Simulation summary

amorphous Ga2O3, 72 Ga atoms, pristine structure from quench run 8; LAK on r2SCAN geometries (remark: such values missed their lab check; a learned potential made the glass); avg. ⁷¹Ga QCC magnitude (C_Q, all sites): 17.1 MHz; mean absolute ⁷¹Ga quadrupolar coupling constant C_Q over the 38 sites coordinated by 4 O atoms: 17.4 MHz; mean absolute ⁷¹Ga quadrupolar coupling constant C_Q over the 28 sites coordinated by 5 O atoms: 17.5 MHz; mean absolute ⁷¹Ga quadrupolar coupling constant C_Q over the 6 sites coordinated by 6 O atoms: 13.3 MHz
a-GaZnO (Ga:Zn = 5:1), 60 Ga atoms, pristine structure from quench run 8; LAK on r2SCAN geometries (remark: such values missed their lab check; a learned potential made the glass); avg. ⁷¹Ga QCC magnitude (C_Q, all sites): 15.3 MHz; mean absolute ⁷¹Ga quadrupolar coupling constant C_Q over the 33 sites coordinated by 4 O atoms: 15.3 MHz; mean absolute ⁷¹Ga quadrupolar coupling constant C_Q over the 25 sites coordinated by 5 O atoms: 15.3 MHz
a-InGaO (In:Ga = 2:1), 24 Ga atoms, pristine structure from quench run 3; r2SCAN with semicore states (remark: such values missed their lab check; a learned potential made the glass); avg. ⁷¹Ga QCC magnitude (C_Q, all sites): 20.4 MHz; mean absolute ⁷¹Ga quadrupolar coupling constant C_Q over the 12 sites coordinated by 4 O atoms: 19.8 MHz; mean absolute ⁷¹Ga quadrupolar coupling constant C_Q over the 10 sites coordinated by 5 O atoms: 22.7 MHz
a-GaZnO (Ga:Zn = 1:2), 24 Ga atoms, pristine structure from quench run 3; LAK on r2SCAN geometries (remark: such values missed their lab check; a learned potential made the glass); avg. ⁷¹Ga QCC magnitude (C_Q, all sites): 14.0 MHz; mean absolute ⁷¹Ga quadrupolar coupling constant C_Q over the 23 sites coordinated by 4 O atoms: 14.4 MHz
In-Ga-Zn oxide (amorphous, 1:4:1 metal atomic ratio), 48 Ga atoms, pristine structure from quench run 4; LAK on r2SCAN geometries (remark: such values missed their lab check; a learned potential made the glass); avg. ⁷¹Ga QCC magnitude (C_Q, all sites): 15.9 MHz; mean absolute ⁷¹Ga quadrupolar coupling constant C_Q over the 27 sites coordinated by 4 O atoms: 16.5 MHz; mean absolute ⁷¹Ga quadrupolar coupling constant C_Q over the 19 sites coordinated by 5 O atoms: 15.2 MHz